DFT results

La12Co6Sn (Im-3) by r²SCAN -> mean Bader charge (La) 0.88 e, mean Bader charge (Co) -1.34 e, mean Bader charge (Sn) -1.90 e